Computed values

With r²SCAN+rVV10, we obtain for HgPdCl6 (P-31c) a formation energy of -0.64 eV/atom.
With r2SCAN meta-GGA, we obtain for CsHg4P3 (P4/mmm, No. 123) a formation energy of 0.07 eV/atom.
Calculations on mercuric oxide (Cmcm, No. 63) with rev-vdW-DF2 yield a formation energy of -0.34 eV/atom. Measurements on HgO (Pnma) find a formation enthalpy of -21.62 kcal/mol (yellow form).
Calculations on (HF)4(NF3) (P1, No. 1) with optB86b-vdW yield a formation energy of -1.23 eV/atom.
Calculations on Ti2TaN3 (P-3m1, No. 164) with r2SCAN meta-GGA yield a formation energy of -1.64 eV/atom.
With DFT-LDA, we obtain for Li3N (P6/mmm) a formation energy of -0.56 eV/atom. Experiment gives it a formation enthalpy of -164.56 kJ/mol (298 K).
Calculations on NiTa2S5 (Cmcm, No. 63) with r²SCAN+rVV10 yield a formation energy of -1.06 eV/atom.
Calculations on Zr2Nb2MoAl (Cmcm, No. 63) with DFT (PBEsol) yield a formation energy of -0.18 eV/atom.
Calculations on NaCa2Sn2Bi (P4mm, No. 99) (no spin) with r2SCAN meta-GGA yield a formation energy of -0.57 eV/atom.
Calculations on SnPo (R-3m, No. 166) with r²SCAN+rVV10 yield a formation energy of -0.16 eV/atom.
With r2SCAN meta-GGA, we obtain for ScInSi2Te6 (R3, No. 146) a formation energy of -0.56 eV/atom.
With r2SCAN meta-GGA, we obtain for LiLu(CN2)2 (C2/m) a formation energy of -0.86 eV/atom.
With r2SCAN meta-GGA, we obtain for Ti2Si2SbTe (P4mm, No. 99) a formation energy of -0.55 eV/atom.
With r2SCAN meta-GGA, we obtain for PbTeF6 (Fdd2, No. 43) a formation energy of -2.38 eV/atom.
Calculations on ThSeS (P42/mmc, No. 131) with HSE06 hybrid DFT yield a formation energy of -2.08 eV/atom.
Calculations on MgZnSn (F-43m, No. 216) with DFT (PBE) yield a formation energy of -0.10 eV/atom.
With r²SCAN+rVV10, we obtain for TlGeI2Cl (Cmc21, No. 36) a formation energy of -0.67 eV/atom.
Calculations on LuThO3I (P4/nmm, No. 129) with optB86b-vdW yield a formation energy of -3.40 eV/atom.
Calculations on LaB3N4 (P-6m2, No. 187) with r2SCAN meta-GGA yield a formation energy of -1.32 eV/atom.
Calculations on Li10Hf2MoN8 (P21, No. 4) with r2SCAN meta-GGA yield a formation energy of -1.05 eV/atom.
Calculations on Sr14C38P7 (P-3, No. 147) with r2SCAN meta-GGA yield a formation energy of -0.42 eV/atom.
With r2SCAN meta-GGA, we obtain for Li2AuPS4 (I-4, No. 82) a formation energy of -0.72 eV/atom.
Calculations on SrPaPd2P2 (P-3m1, No. 164) with r2SCAN meta-GGA yield a formation energy of -1.15 eV/atom.
With r2SCAN meta-GGA, we obtain for Ni3N (R-3c) a formation energy of 0.04 eV/atom. In the lab, Ni3N (P6322) shows a formation enthalpy of 0.81 kJ/mol (298 K).